LAK with a full core hole on r2SCAN geometries predicts that an O atom (of a hydroxyl; neighbours Zn at 1.98 Å (which has 4 O), Zn at 1.99 Å (5 O), In at 2.13 Å (5 O); H at 1.030 Å; 1.03 Å from the defect) at interstitial H (charge +1; as a hydroxyl; nearest metals Zn at 2.4 Å, Zn at 2.5 Å, Zn at 2.6 Å, Ga at 2.6 Å and In at 2.6 Å) in melt-quenched amorphous InGaZnO4 (quench rate 270 K/ps) (spectrum broadened by 1 eV, photon energies calibrated using the experimental ZnO peak) (remark: not checked against measurements; a learned potential made the glass) has a peak absorption cross section at the oxygen K edge (1st peak out of 2) of 1.45 Mb and an O K-edge XAS peak cross-section (peak 2 of 2) of 0.34 Mb.